1. K2PdC2 (P-3m1), -2.25% biaxial strain in the (10-10) plane, other dimensions held: r²SCAN (remark: doubtful) electron effective mass 0.35 m_e
2. PtZnO2 (P4/nmm): SCAN (remark: doubtful) electron effective mass 0.26 m_e
3. baddeleyite TiO₂: GGA-PBEsol electron effective mass 1.82 m_e [experimental value: TiO2 (anatase, I41/amd): electron mass 1 m_e (approximate)]
4. CuP₂ (P2₁/c, no. 14), +1.6% uniaxial deformation along [010]: GGA-PBEsol electron effective mass 0.73 m_e
5. CsH₂SbO₄ (P2₁, no. 4): GGA-PBE electron effective mass 0.63 m_e
6. SnSi4C5 (Imm2), -0.5% biaxial strain in the (001) plane: GGA-PBEsol electron effective mass 0.29 m_e
7. CO₂ (P6₂22, no. 180), under 12 GPa: AM05 (remark: doubtful) electron effective mass 0.79 m_e
8. CdBeSSe (R3m, no. 160): PBE+rVV10L electron effective mass 0.16 m_e
9. PbZn₅S₃Se₃ (Cm, no. 8): GGA-PBEsol electron effective mass 0.20 m_e
10. In₂GaAlO₆ (P6̄m2, no. 187), uniaxial ε_[0001] = +1.6%, ε⊥ = 0: GGA-PBE electron effective mass 0.21 m_e
11. NaMnBi (P4/nmm, no. 129): TASK electron effective mass 1.32 m_e
12. Sn2SeTe, sheet: rev-vdW-DF2 (remark: doubtful) electron effective mass 0.11 m_e
13. Zn₂GaAl₃O₈ (Cm, no. 8), +0.75% (001) biaxial strain: PBEsol+D3(BJ) electron effective mass 0.28 m_e
14. Cs4ZnHgCl8 (Pm): r²SCAN electron effective mass 0.92 m_e
15. Sc₄InN₅ (C2/m, no. 12): GGA-PBEsol electron effective mass 0.41 m_e
16. Pb₃Ti₂O₇ (I4/mmm, no. 139): LAK electron effective mass 0.75 m_e